First-principles data

rhombohedral CsGeF3 in R3c by GGA-PBEsol => formation energy -2.47 eV/atom
monoclinic SnIn7Ni4Rh2 in Pm by PET-OMat-S (machine-learned potential) => bulk modulus 88 GPa
monoclinic BiAsTe3 in C2/m by HSE06+D3(BJ) => formation energy -0.09 eV/atom
CoNiPt2 in P-6m2, on the lattice of CoNiCu2 by PBEsol+DMFT => largest lasting moment of a d shell in the paramagnet 0.874 μB, largest instantaneous moment of a d shell 1.618 μB, mass enhancement of the quasiparticles 1.911
rhombohedral Al3Ga2NAs4 in R3m by DFT-LDA => calculated band gap 0.00 eV
trigonal IrFeRh6 in P-3m1 by r2SCAN meta-GGA => magnetic moment 0.65 μB/atom
ZrV2O6 in Cm, spins up-up-down by GGA-PBEsol => mean distance to the nearest neighbour 1.855 Å
wurtzite-stannite copper cadmium germanium sulfide in Pmn21, -1% biaxial strain parallel to (010) by HSE06 hybrid DFT => longest distance from S to its first shell of neighbours 2.547 Å, strain normal to the (010) plane 0.999 %
monoclinic PdRhCoY4 in P2/m by GGA-PBEsol => formation energy -0.51 eV/atom
trigonal Sn2Cd7 in P-31m by r2SCAN meta-GGA => formation energy 0.08 eV/atom
trigonal Pt2RhAg5 in P3m1 by r²SCAN-L => density of states within about 0.2 eV of the Fermi level 0.647 states/eV per atom, spin polarisation near the Fermi level -14.48 %
tetragonal Cd2Ag2La in I4/mmm, in the LaAg2Sn2 lattice by SG4 => density of states within about 0.2 eV of the Fermi level 0.739 states/eV per atom
hexagonal HfTe in P-6m2 by DFT-LDA => density of states within about 0.2 eV of the Fermi level 0.114 states/eV per atom
Ta2NbW5 in Fmm2 by r2SCAN meta-GGA => volume 16.5 Å³/atom
orthorhombic TiMo3WC5 in Amm2 by GGA-PBEsol => formation energy -0.20 eV/atom
tetragonal NiCoFeMn in I-4m2 by SevenNet-l3i5 (machine-learned potential) => formation energy -0.05 eV/atom